Simulation summary

Within r²SCAN, Co₂PtNi₂ (R3m, #160) is found to have a magnetic moment per atom of 1.1 μ_B/atom. Within PBE+D3, AgCuHgI₄ (P222, #16) (remark: without LO-TO splitting) is found to have a top zone-centre optical mode of 129 1/cm.